formula  symmetry  theory  result
Cs2CdZnF6  Fm-3m, #225  r2SCAN shifted to the HSE06 gap  zero-frequency electronic refractive index 1.58; high-frequency relative permittivity 2.50; n(589 nm) 1.59; ν_d 76; direct absorption onset at α = 1 μm⁻¹ 6.84 eV; calculated onset–gap separation (E_onset − E_gap) 1.09 eV
Y4Rh7As6  Im-3m, #229  DFT (r2SCAN)  average QTAIM charge of Y 1.78 e; average QTAIM charge of Rh -0.53 e; average QTAIM charge of As -0.56 e
Ba2Cu3RhF12  R-3m, #166  DFT (r2SCAN)  density 5.06 g/cm^3
K2Na2IrO4  P21/c, #14  DFT (r2SCAN)  ΔH_f -1.43 eV atom⁻¹
CsAgNpS3  Cmcm  hybrid DFT (HSE06)  calculated smallest direct band-gap energy E_g,dir 2.04 eV
Ba3In2  I4/mmm, #139  DFT (r2SCAN)  atomic volume 44.9 Å³ per atom
ZnGaCr4Se8  F-43m, #216  DFT (r2SCAN)  logarithmic volume derivative of the magnetic moment 0.46; bulk modulus B 69.4 GPa
TiNiRhIn  F-43m, #216  DFT (r2SCAN)  D(E_F) 0.34 per eV per atom